{"formula": "a shorted capacitor of wurtzite Al0.67Sc0.33N (0001) between Pt(111) electrodes", "case": "8 cation planes thick, ordered alloy with zigzag chains of the rarer cation, fcc Pt strained to fit the film, abrupt single-domain model, with 1 N removed and 1 O added for each outermost cation at its top interface, polarized toward the top interface", "xc": "TASK on r²SCAN+rVV10 geometries", "remark": "the same calculation in HSE06 missed its lab check; a band edge is near the Fermi level in r2SCAN+rVV10, so carriers may spill into the film", "electron barrier (interface that the polarization points away from) [eV]": 2.03, "electron barrier (interface that the polarization points toward) [eV]": 0.12, "hole barrier (interface that the polarization points away from) [eV]": 1.44, "hole barrier (interface that the polarization points toward) [eV]": 3.35}